Calculated properties

Within r²SCAN with semicore states, a Ga atom (bonded to 4 O at 1.84 to 1.89 Å) (the lower in coupling of 2 such) in melt-quenched amorphous InGaZnO4 (quench rate 270 K/ps) (undefected host, quenched structure no. 1) (remark: such values missed their lab check; a learned potential made the glass) is found to have a ⁷¹Ga quadrupolar coupling constant C_Q of -16.6 MHz.
A Ga atom (bonded to 4 O; 3.76 Å from the defect) at an O vacancy (charge 0; the missing O was bonded to 2 In and 2 Zn; nearest metals Zn at 1.7 Å, In at 1.7 Å, In at 2.3 Å, Zn at 3.0 Å and Ga at 3.5 Å) in amorphous In-Ga-Zn oxide (In:Ga:Zn = 1:1:2) was studied in LAK on r²SCAN geometries (remark: such values missed their lab check; a learned potential made the glass; the structure isn't a minimum in HSE06), where its ⁷¹Ga quadrupolar coupling constant C_Q equals -11.6 MHz.